DFT results

Within DFT-r2SCAN, SnIn4Sr5 (space group P4/mmm, No. 123) is found to have an optical absorption per unit volume of a small spherical particle in water between 400 and 700 nm of 30 μm²/μm³ and an optical absorption per unit volume of a small spherical particle in water between 700 and 1350 nm of 6.1 μm²/μm³.
ScFe6Ge6 (space group P6/mmm) was studied in DFT-r2SCAN, where its optical absorption per unit volume of a small spherical particle in water between 400 and 700 nm equals 12 μm²/μm³ and its optical absorption per unit volume of a small spherical particle in water between 700 and 1350 nm equals 4.5 μm²/μm³.
Within DFT-r2SCAN, Sn3Ni12W (space group P4/mmm, No. 123) is found to have an optical absorption per unit volume of a small spherical particle in water between 400 and 700 nm of 15 μm²/μm³ and an optical absorption per unit volume of a small spherical particle in water between 700 and 1350 nm of 3.1 μm²/μm³.
Ga4Cu3RuCa2 (space group P-4m2, No. 115) was studied in DFT-r2SCAN, where its optical absorption per unit volume of a small spherical particle in water between 400 and 700 nm equals 20 μm²/μm³ and its optical absorption per unit volume of a small spherical particle in water between 700 and 1350 nm equals 4.1 μm²/μm³.